DFT results

According to HSE06 (on a learned potential's structures, which DFT didn't relax again where its forces were small, with any size correction from that potential's own relaxations, and in HSE06's lattice), LaWN3 in R3c has a HSE06-calculated migration energy Em of Cu_i along the easiest route of 1.147 eV.

According to HSE06 (on a learned potential's structures, which DFT didn't relax again where its forces were small, with any size correction from that potential's own relaxations, and in HSE06's lattice), Ga2AlN3 in Cmc2_1 (ion: Cu, by: interstitial, directions: 1) has a HSE06-calculated migration energy Em of Cu_i along the easiest route of 0.681 eV.

At the a search for hops corrected in HSE06 (with a learned potential, which alone relaxed some or all structures) level, LiNbO3-type ZnTiO3 shows a HSE06-calculated migration energy Em of Cu_i along the easiest route of 0.2 eV.

At the HSE06 (on a learned potential's structures, which DFT didn't relax again where its forces were small, with any size correction from that potential's own relaxations, and in HSE06's lattice) level, ZrSiO4 in I4_1/amd shows a HSE06-calculated migration energy Em of Cu_i along the easiest route of 0.007 eV.

According to HSE06 (on a learned potential's structures, which DFT didn't relax again where its forces were small, with any size correction from that potential's own relaxations, and in HSE06's lattice), HfSnO4 in Cmmm has a HSE06-calculated migration energy Em of Cu_i along the easiest route of 0.123 eV.

At the a search for hops corrected in HSE06 (with a learned potential, which alone relaxed some or all structures) level, Hf7ZrO16 in I-4m2 shows a HSE06-calculated migration energy Em of Cu_i along the easiest route of 0.993 eV.

According to a search for hops corrected in HSE06 (with a learned potential, which alone relaxed some or all structures), Sr3Ga4O9 in P-1 (ion: Cu, by: interstitial, directions: 1) has a HSE06-calculated migration energy Em of Cu_i along the easiest route of 1.182 eV.

According to a search for hops corrected in HSE06 (with a learned potential, which alone relaxed some or all structures), Ti8O13 in R-3 (ion: Cu, by: interstitial, directions: 1) has a HSE06-calculated migration energy Em of Cu_i along the easiest route of 0.83 eV.

According to HSE06 (on a learned potential's structures, which DFT didn't relax again where its forces were small, with any size correction from that potential's own relaxations, and in HSE06's lattice), NiGeO3 in R-3 (ion: Cu, by: interstitial, directions: 1) has a HSE06-calculated migration energy Em of Cu_i along the easiest route of 1.383 eV.

According to a search for hops corrected in HSE06 (with a learned potential, which alone relaxed some or all structures), TlVO3 in Pbcm (remark: here with no correction for the supercell's size) has a HSE06-calculated migration energy Em of Cu_i along the easiest route of 0.313 eV.

According to a search for hops corrected in HSE06 (with a learned potential, which alone relaxed some or all structures), silicocarnotite-type Ca3Y2Si3O12 (ion: Cu, by: interstitial, directions: 1) has a HSE06-calculated migration energy Em of Cu_i along the easiest route of 1.53 eV.

According to a search for hops corrected in HSE06 (with a learned potential, which alone relaxed some or all structures), Ho2C2Se in C2/c has a HSE06-calculated migration energy Em of Cu_i along the easiest route of 0.885 eV.

According to HSE06 (on a learned potential's structures, which DFT didn't relax again where its forces were small, with any size correction from that potential's own relaxations, and in HSE06's lattice), ilmenite-type MnSnO3 has a HSE06-calculated migration energy Em of Cu_i along the easiest route of 0.588 eV.

According to HSE06 (on a learned potential's structures, which DFT didn't relax again where its forces were small, with any size correction from that potential's own relaxations, and in HSE06's lattice), Ba3Sc2O6 in I4/mmm (remark: here with no correction for the supercell's size) has a HSE06-calculated migration energy Em of Cu_i along the easiest route of 0.166 eV.

At the a search for hops corrected in HSE06 (with a learned potential, which alone relaxed some or all structures) level, calcium-ferrite-type CaGa2O4 (ion: Cu, by: interstitial, directions: 1) shows a HSE06-calculated migration energy Em of Cu_i along the easiest route of 0.42 eV.

According to a search for hops corrected in HSE06 (with a learned potential, which alone relaxed some or all structures), TiV2O7 in Pa-3 has a HSE06-calculated migration energy Em of Cu_i along the easiest route of 0.335 eV.

According to HSE06 (on a learned potential's structures, which DFT didn't relax again where its forces were small, with any size correction from that potential's own relaxations, and in HSE06's lattice), CaWO4 in I41/a has a HSE06-calculated migration energy Em of Cu_i along the easiest route of 1.012 eV.

At the a search for hops corrected in HSE06 (with a learned potential, which alone relaxed some or all structures) level, CsPaO3 in Pm-3m (ion: Cu, by: interstitial, directions: 1) shows a HSE06-calculated migration energy Em of Cu_i along the easiest route of 1.245 eV.

According to HSE06 (on a learned potential's structures, which DFT didn't relax again where its forces were small, with any size correction from that potential's own relaxations, and in HSE06's lattice), Zn2FeV3O11 in P-1 has a HSE06-calculated migration energy Em of Cu_i along the easiest route of 0.251 eV.

At the a search for hops corrected in HSE06 (with a learned potential, which alone relaxed some or all structures) level, Ca3Ga2N4 in C2/c shows a HSE06-calculated migration energy Em of Cu_i along the easiest route of 1.113 eV.

According to a search for hops corrected in HSE06 (with a learned potential, which alone relaxed some or all structures), FeAlTiO5 in C2/m (ion: Cu, by: interstitial, directions: 1) has a HSE06-calculated migration energy Em of Cu_i along the easiest route of 1.708 eV.

According to a search for hops corrected in HSE06 (with a learned potential, which alone relaxed some or all structures), alpha-Zn2V2O7 has a HSE06-calculated migration energy Em of Cu_i along the easiest route of 0.219 eV.

According to HSE06 (on a learned potential's structures, which DFT didn't relax again where its forces were small, with any size correction from that potential's own relaxations, and in HSE06's lattice), spinel MnFe2O4 in Fd-3m has a HSE06-calculated migration energy Em of Cu_i along the easiest route of 0.133 eV.

According to HSE06 (on a learned potential's structures, which DFT didn't relax again where its forces were small, with any size correction from that potential's own relaxations, and in HSE06's lattice), perovskite YCrO3 has a HSE06-calculated migration energy Em of Cu_i along the easiest route of 0.487 eV.